First-principles data

With RPBE ΔSCF on r²SCAN+rVV10 geometries, we obtain for a surface Rh atom (bonded to 9 Rh, and to C of the adsorbate; 0.1 Å above the adsorbate-free surface's top heavy atom) beside the adsorbed product of the step SiMe3* → SiMe2* + Me* (earlier: SiMe3(NMe2) dissociates at its bond to NMe2) on adsorbate-free Rh (111) facet (at a coverage of 1.01/nm²) (remark: its lab check passed, but had no case like this; the product may have lower forms) a Rh 3d5/2 BE (vs. E_F, one-point calibration to experiment) of 307.09 eV and a Rh 3d5/2 relative binding energy (substrate line set to zero) of -0.13 eV.